First-principles data

- TiNb3Al2C2 [P-3m1], biaxially strained by -1% in the (0001) plane: PBEsol DOS near E_F (about ±0.4 eV) 0.361 states/eV per atom
- thiospinel nickel cobalt sulfide, biaxially strained by -0.75% in the (001) plane: PBEsol DOS near E_F (about ±0.4 eV) 0.512 states/eV per atom, energy relative to the unstrained structure 1.365 meV/atom, average in-plane stress (σ_xx + σ_yy)/2 (tensile > 0) -1.949 GPa
- ordered Zr0.25Ti0.75Si [P21/m]: WC (remark: doubtful: the average over energy may be far from the value at the Fermi level itself, and can even change the other way) DOS near E_F (about ±0.4 eV) 0.405 states/eV per atom
- Ru3AuAlB7 [Pm]: WC DOS near E_F (about ±0.4 eV) 0.271 states/eV per atom
- pyrite-type cobalt ditelluride: PBEsol DOS near E_F (about ±0.4 eV) 0.674 states/eV per atom
- TiMo3S8 [P-6m2], biaxially strained by -3% in the (0001) plane: PBEsol (remark: doubtful: the average over energy may be far from the value at the Fermi level itself, and can even change the other way) DOS near E_F (about ±0.4 eV) 0.144 states/eV per atom
- HfZrTi2Si8 [Amm2], biaxially strained by +1% in the (001) plane: AM05 DOS near E_F (about ±0.4 eV) 0.283 states/eV per atom
- Na8InHg3Pb4 [P-6m2], biaxially strained by -1.5% in the (0001) plane: PBEsol+D3(BJ) DOS near E_F (about ±0.4 eV) 0.289 states/eV per atom